formula & symmetry & case & method & remark & net magnetization [μ_B/atom] \\
\hline
ZrFeSb (zirconium iron antimonide) & P6$_3$mc, hexagonal & (11$\bar{2}$0)-oriented surface, 6.5 Å thick & HSE06 hybrid DFT & - & 0.66 \\
NaCuF3 & Pnma & (001) surface, 8.1 Å film & PBEsol+U & doubtful: the run may have ended in a false, metastable or unconverged electronic or spin state & 0.00 \\